Calculated properties

Formula & Symmetry & Case & Functional & Remark & Result \\
\hline
(10-10) face of AlN with one F adsorbed on each topmost Al site and one H on each topmost N site & - & etch step *NH + HBr(g) → Br (on 1 Al) + *NH-H (HBr splitting its H-Br bond), 0.93 nm² cell & r2SCAN+rVV10 & not checked against measurements & energy change on adsorption of the intact reactant (negative if bound) -0.43 eV; reaction energy from separated reactants to product 1.64 eV \\
fluorinated wurtzite ZnO(0001), with 5.6 bridging F per nm² & - & etch step *ZnF2 + *O + HF(g) + H2O(g) → *ZnF2-F + *O-H + H2O(g) (HF splitting its H-F bond over ZnF2 and O, with H2O as the proton's relay), 1.08 nm² cell & RPBE//r2SCAN+rVV10 & not checked against measurements; a higher saddle may lie on the way; other bonds change too; the barrier may be largely the molecule's release from another site; the polar slab has an unscreened field; the product isn't quite the equation's & reverse barrier from the adsorbed products 1.03 eV \\
a-InGaZnO4 (low density, 5.24 g/cc) & - & Zn atom (bonded to 4 O; 3.59 Å from the defect) at an O vacancy holding one H (charge +1; as H on metal; the missing O was bonded to 2 Ga and 1 Zn; nearest metals Ga at 1.8 Å, Zn at 2.0 Å, Ga at 2.7 Å, Zn at 3.1 Å and Zn at 3.6 Å) & HSE06 on r2SCAN geometries & such values missed their lab check; a learned potential made the glass & ⁶⁷Zn quadrupolar coupling constant C_Q -17.0 MHz \\
Al(CH3)3I* → Al(CH3)3* + I* on Mo(110) & - & - & optB88-vdW//rev-vdW-DF2 & the same calculation in rev-vdW-DF2 missed its lab check; an adsorbate has partly split; a pose with a barely broken bond is lower; further bonds break past the saddle & intrinsic activation energy of the surface step, from the adsorbed reactant 0.09 eV \\
alpha-cristobalite SiO2(101) initially bearing 4.9 × 10¹⁴ F/cm², with one O replaced by 2 F at each of 3.7 × 10¹⁴ sites/cm² & - & 1.63 nm² cell & r2SCAN+rVV10 & - & VBM of the upper half of the slab vs. vacuum -9.64 eV; local LUMO energy in the slab's upper half (vacuum level as zero) -2.38 eV \\
4H-SiC & P63mc & Mg on C's site, 4H polytype, quasi-cubic (k) C site, charge +2, 2 unpaired electrons, Mg relaxed off the site, no free-carrier scattering, averaged over directions & PBEsol (partly with r2SCAN force constants) + T-matrix and Boltzmann transport & the same calculation in r2SCAN missed its lab check on dopants that give free carriers; the defect's scattering is probably a little low; leaves out scattering by the defect's spin or reorientation; may not be converged in the phonon mesh; from a small supercell, whose images affect the defect strongly & n_defect for a 10% reduction in κ_L at 300 K 2.3e+18 cm^-3; n_defect for a 50% reduction in κ_L at 300 K 3.6e+19 cm^-3 \\
Co & P63/mmc, hexagonal & randomly placed Si atoms on Co sites, 12.0 per 100 lattice sites, begun with parallel moments & LDA on PBEsol geometries & - & DOS at E_F 1.0 states/(eV atom) \\
bare Cu(111) surface & - & reaction Hf(NMe2)4 → Hf(NMe2)3* + NMe2* (Hf(NMe2)4 = tetrakis(dimethylamido)hafnium) at a full inhibitor layer of butylphosphonic acid (bound by BuPO3H2 → PC4H10O3* + ½ H2; 5.4 per nm²), less one molecule per cell,, 1.48 nm² cell, gas at 10 Pa & transition-state theory on optB88-vdW//r2SCAN+rVV10 & not checked against measurements; a surface atom is drawn up, over an unknown barrier; from a constrained structure, not a true saddle; the inhibitors move aside, over an unknown barrier; the reference layer relaxed to a lower form; with estimated vibrations & log10(k/s⁻¹) from the adsorbed state at 250 °C -21.8 \\
diamond cubic Si & Fd-3m & Tl on Si's site, charge 0, spin 1/2, about C3v symmetry, nucleus: Si with 4 Si at 2.35 to 2.36 Å, 6.14 Å from the atom with the most spin, mean of 3 alike & r2SCAN on HSE06 geometries & probably depends on the cell's size; the isotropic part lacks core polarization & ²⁹Si isotropic hyperfine coupling constant -6.05 MHz; ²⁹Si anisotropic HFCC A_aniso (A∥ = A_iso + 2A_aniso) -3.27 MHz \\
bare W(110) & - & reaction Mo(CO)6 → Mo(CO)5* + CO* at a full inhibitor layer of aniline (bound by aniline → C6H6N* + ½ H2; 2.0 per nm²), 1.48 nm² cell, gas at 10 Pa & transition-state theory on r2SCAN+rVV10 & not checked against measurements; an upper limit; other bonds change too; with estimated vibrations & common logarithm of the net per-site reaction rate in s⁻¹ at 150 °C, competition from other reactions ignored 4.2; common logarithm of the net per-site reaction rate in s⁻¹ at 250 °C, competition from other reactions ignored 4.2; common logarithm of the net per-site reaction rate in s⁻¹ at 350 °C, competition from other reactions ignored 4.1 \\
baddeleyite-type HfO2 & - & interstitial boron, net spin 0 μB at charge +3 and 1 μB at charge +2, in a metastable form at charge +3 & HISS & one charge is never the lowest (negative U); the host also self-traps holes; such barriers missed their lab check, and real ones can be far lower & classical h⁺ capture barrier (CCD curve crossing, q_initial = +2) 1.01 eV \\
clean Si-Co-Si trilayer-terminated CoSi2(111) & - & surface Co atom (bonded to 7 Si, and to Si of the adsorbate; 0.4 Å below the adsorbate-free surface's top heavy atom) beside reacted SiHCl3 (split into Cl2Si (on Co and Si), H (on Si) and Cl (on Co and Si)), coverage 0.91 per nm² & r2SCAN ΔSCF on r2SCAN+rVV10 geometries & its lab check passed, but had no case like this; other products may be lower & cobalt 2p3/2 core-electron binding energy shift (ΔCEBE) from the same level in the substrate 0.39 eV; initial-state contribution to the Co 2p3/2 core-level shift relative to the substrate peak 0.43 eV; Co 2p3/2 core-level shift from the substrate line (final-state part only) -0.04 eV \\
W in place of one Al atom 1.1 Å below the Al-terminated Al3Ta(110) surface & - & - & RPBE on rescaled rev-vdW-DF2 geometries & the same calculation in rev-vdW-DF2 missed its lab check on pure metals & formation energy of substitutional W on the Al site (referenced to the elemental solids) 1.29 eV; solute segregation energy (zero at the corresponding site 4.0 Å deep, negative where this site is more stable) -0.25 eV \\
amorphous Al2O3 with 7.2 OH/nm² & - & reaction O-H* + EtI → O-C2H5* + HI (EtI = iodoethane), 1.11 nm² cell, gas at 10 Pa & transition-state theory on HSE06-D3(BJ)//r2SCAN+rVV10 & r2SCAN+rVV10 missed its lab check on sticking probabilities; one patch of a glass that a learned potential made; other bonds change too; the slab has a lower form & k_B T² d ln k/dT for the reaction from the adsorbed state at 250 °C 0.81 eV; log10(k/s⁻¹) from the adsorbed state at 250 °C 4.2; base-10 logarithm of the reverse rate coefficient in s⁻¹ at 250 °C 11.2; log10 γ (γ = reaction probability per collision) at 250 °C -5.9 \\
Si3N4-covered Si(111) & - & N atom (bonded to 1 H at 1.01 Å and 2 Si at 1.70 to 1.75 Å; 4.6 Å into the amorphous Si3N4 from the interface) in a stack & r2SCAN ΔSCF on HSE06 geometries & atoms' shifts narrowly missed their lab check; one small model of the interface & core-level shift (CLS) of N 1s from its mean binding energy at interior sites of the amorphous Si3N4 0.37 eV \\
aqueous-phase Si–N bond cleavage by H2O in the silicon nitride model cluster Si(NH2)3-NH2 & - & 3 further explicit waters, in pure water, associative path & r2SCAN-D4/SMD//B3LYP-D4 & this method missed its lab check; ωB97M-V's Si-N barriers are far below those from measured etch rates & Gibbs free energy barrier at 25 °C (largest rise from the reactants or any preceding minimum) 62.8 kJ/mol; log10 of the pseudo-first-order Eyring rate constant per bond in s⁻¹ at 25 °C in pure water 1.8 \\
reaction MoO2Cl2(g) + 8 SiHCl3(g) → MoSi2(s) + 3 SiCl4(g) + 2 SiCl3OH(g) + SiCl2(g) + 6 HCl(g) & - & - & ωB97M-V with measured sublimation enthalpies and rev-vdW-DF2's formation energy of the solid & this method missed its lab check & reaction enthalpy at 298 K 0.01 eV \\
amorphous phase of In-Ga-Zn-O with 5:1:3 cation stoichiometry & - & O atom (bonded to 4 In; to 3 In without the defect; 3.77 Å from the defect) at an O vacancy (charge +2; the missing O was bonded to 3 In; nearest metals In at 2.1 Å, In at 2.4 Å, In at 2.5 Å, Ga at 3.1 Å and Zn at 3.5 Å) & DFT-r2SCAN & not checked against measurements; a learned potential made the glass; without the cell's charged background, about 0.2 eV higher per unit of positive charge; with the core hole its sign may differ & initial-state contribution to the O 1s binding energy shift from the average over O atoms in the defect-free film -0.04 eV; initial-state ΔBE(O 1s) vs. the same atom without the defect 0.50 eV \\
pristine Ru(0001) & - & surface Ru atom (bonded to 9 Ru, and to Hf of the adsorbate; level with the adsorbate-free surface's top heavy atom) beside intact adsorbed HfCl4, coverage 0.99 per nm² & RPBE ΔSCF on r2SCAN+rVV10 geometries & its lab check passed, but had no case like this & Ru 3d5/2 core-level binding energy relative to E_F (calibrated against one experimental peak) 279.53 eV; ruthenium 3d5/2 core-electron binding energy shift (ΔCEBE) from the same level in the substrate -0.46 eV \\
the reaction NH2* + O* → NH* + OH* on Si-terminated Mo3Si(110) & - & - & harmonic transition-state theory on optB88-vdW//rev-vdW-DF2 & the same calculation in rev-vdW-DF2 missed its lab check on barriers; a lower minimum lies just before the saddle & log10 of the forward rate constant in site⁻¹ s⁻¹ at 200 °C and unit coverages 6.3; log10 of the forward rate constant in site⁻¹ s⁻¹ at 300 °C and unit coverages 7.5; log10 of the forward rate constant in site⁻¹ s⁻¹ at 400 °C and unit coverages 8.4 \\
(0001) surface of β-Si3N4 terminated by NH2 (6.0 nm⁻²) and NH (6.0 nm⁻²) & - & etch step (*N)2(*NH)SiF + H2O(g) → (*N)2SiF(OH)···*NH2 (H2O adding across the Si-N back bond (to *NH); biaxially strained by -2%), 1.44 nm² cell & r2SCAN+rVV10 & - & length of the newly formed Si–O bond in the product 1.73 Å; length of the newly formed N–H bond in the product 1.03 Å \\
gaseous SiF3(dmae) & - & name: (2-dimethylaminoethoxy)trifluorosilane & ωB97X-D3(BJ) & - & Hirshfeld partial charge on silicon 0.53 e; minimum Hirshfeld charge on a single F atom -0.24 e; highest Hirshfeld charge on any F atom -0.20 e; Hirshfeld charge on the 2-dimethylaminoethoxo ligand 0.11 e \\
gaseous SiMe2(CF3) & - & name: dimethyl(trifluoromethyl)silicon & ωB97M-V//ωB97X-D3(BJ) & - & EA (adiabatic) 1.81 eV \\
4-layer stack of H-MoTe2 in AbA BcB AbA BaB stacking & - & sites lettered from the bottom, anions in capitals & optB86b-vdW & not checked against measurements & VBM relative to the vacuum level above -4.937 eV; vacuum-aligned CBM (top-side vacuum reference) -4.090 eV \\
gaseous AuMe(CO)⁺ & - & doublet, cation of: carbonyl(methyl)gold & ωB97X-D3(BJ) & - & zero-point vibrational energy (ZPVE) 1.117 eV; lowest harmonic frequency 80 cm⁻¹; harmonic wavenumber of the highest-frequency mode 3206 cm⁻¹ \\
Si–H bond cleavage in the silicon cluster model SiH(SiH3)2-H by HF2⁻ in aqueous solution & - & 2 further explicit waters, etchant at 1 mol/L, associative path & ωB97M-V/C-PCM//B3LYP-D4 & this method missed its lab check & free energy of the pre-reaction complex with respect to the isolated reactants at 25 °C 35.2 kJ/mol; first transition-state free energy referenced to the reactants at infinite separation (silicon–fluorine bond formation, 25 °C) 71.1 kJ/mol; ΔG(separated reactants → intermediate adduct) at 25 °C 60.8 kJ/mol; ΔG(separated reactants → TS2) for Si–H bond cleavage with transfer of H at 25 °C 78.3 kJ/mol; Gibbs free energy of the product complex relative to the separated reactants at 25 °C -46.6 kJ/mol \\
amorphous In-Zn-O with In:Zn = 1:1 & - & Zn atom (bonded to 4 O; 2.90 Å from the defect) at an O vacancy (charge +2; the missing O was bonded to 3 In; nearest metals In at 1.9 Å, In at 2.1 Å, In at 2.6 Å, Zn at 2.9 Å and Zn at 3.3 Å) & LAK on r2SCAN geometries & such values missed their lab check; a learned potential made the glass & ⁶⁷Zn quadrupolar coupling constant C_Q 22.5 MHz \\
Al-site Ni at the coincidence interface of NiAl(110) on O-terminated α-quartz SiO2(0001) & - & one antisite atom per 1.74 nm², matched at 15:8 surface cells, rotated by 30°, SiO2 strained by 2.9% and 0.8% & DFT-r2SCAN & not checked against measurements; an idealized interface, with no sites tried inside the SiO2; the partner has distorted & segregation energy at the most stable site, relative to a substitutional site in bulk NiAl (negative = favorable segregation) -0.30 eV \\
Ti(OH)4(H2O)2 + C3H7NO2 = Ti(C3H6NO2)(OH)3(H2O) + 2 H2O (aqueous) & - & ligand, in any protonation state: β-alaninate & ωB97M-V/C-PCM//B3LYP-D4 with no outer waters & not checked against measurements, and ωB97M-V/SMD's mean absolute error on binding constants is 8.1 log units & log K value for the reaction at 25 °C 6.7 \\
gas-phase reaction MgCp(NMe2) → MgCp + NMe2 & - & - & a collision-limit estimate on ωB97M(2)//PBE0-D3(BJ) & not checked against measurements & upper bound on log10(k∞/s⁻¹) at 200 °C -11.3; upper bound on log10(k∞/s⁻¹) at 300 °C -6.0; upper bound on log10(k∞/s⁻¹) at 400 °C -2.2 \\
3C-SiC (F-43m) containing 3.0×10²¹ cm⁻³ of substitutional Bi_Si (6.25% of the Si sublattice) & - & periodic array of neutral dopants, at the undoped r2SCAN lattice, no spin-orbit coupling & HSE06 on r2SCAN geometries & not checked against measurements & Fermi level position with respect to the conduction band edge (E_F − E_c) 0.956 eV \\
the gas-phase reaction ScCp2(hmds) → ScCp2 + hmds & - & hmds: bis(trimethylsilyl)amido & ωB97M-V//PBE0-D3(BJ) & not checked against measurements & bond dissociation energy at 298 K (as an enthalpy) 413.1 kJ/mol; ΔG (298 K, 1 bar) 340 kJ/mol; ΔG (500 K, 1 bar) 291 kJ/mol; ΔG (700 K, 1 bar) 243 kJ/mol \\